Computed values

full-Heusler Co2FeAl, Ir_Co, substitution level 1/16 by r2SCAN => substitution energy -0.56 eV